InAlS₂ in C2, #5
functional: mBEEF
remark: doubtful
me*: 0.48 m0

CsLaSnF₆ in P321, #150
functional: r2SCAN
remark: doubtful
me*: 1.73 m0

SrGeV₂O₈ in C2/m, #12
functional: TPSS
remark: doubtful
me*: 3.09 m0

CsTaAsPO8 in Cm
functional: PBEsol
remark: doubtful: two programs disagree under PBEsol
me*: 1.64 m0

BeCN2 in I-4m2
functional: PBEsol
me*: 0.75 m0

WMoSe2Te2 in C2/m
functional: vdW-DF
remark: doubtful
me*: 0.62 m0

In₂Al₃Sb₅ in I-4m2, #119
functional: r2SCAN
me*: 0.07 m0

MgI₂ in R-3m, #166, two-dimensional crystal, 3 layers
functional: MS1
me*: 0.40 m0

NaLiInGaS₄ in I-4, #82
functional: HSE06
me*: 0.32 m0

AgZn₂BO₄ in I-42m, #121
functional: PBEsol
me*: 0.27 m0

KTlCdSnTe₄ in I222, #23
functional: vdW-DF-cx
me*: 0.30 m0

SrZnO₂ in Pna2₁, #33
functional: r2SCAN
me*: 0.36 m0

Zn₆S₅Te in C2, #5
functional: LDA
me*: 0.13 m0

Hf₃ZrTi₂S₄Se₈ in P1, #1
functional: r2SCAN
remark: doubtful: the cell may not be fully relaxed
me*: 0.59 m0

NbSe₂Cl₂ in P-1, #2, two-dimensional crystal, 1 layer
functional: r2SCAN+D3(BJ)
me*: 1.39 m0

MgS₂C₂O₆F₆ in R-3, #148
functional: vdW-DF2
me*: 0.96 m0

CaZnPH in P6₃mc, #186
functional: BLYP
me*: 0.43 m0

CuAlSSe in Cc, #9
functional: MS2
me*: 0.19 m0

Cs₂IBr₃ in Cm, #8
functional: mTASK
remark: doubtful
me*: 3.64 m0

MgHgZn₂Te₂Se₂ in C2, #5
functional: PBEsol
me*: 0.08 m0

Rb₄ICl₇ in Amm2, #38
functional: r2SCAN-L
remark: doubtful
me*: 1.93 m0

In₂AsPS₆ in Imm2, #44
functional: LDA
me*: 0.59 m0

Mg₃BN₃ in P6₃/m, #176
functional: MVS
me*: 0.34 m0

TlPbBr₃ in Cmcm, #63
functional: r2SCAN+rVV10
me*: 0.47 m0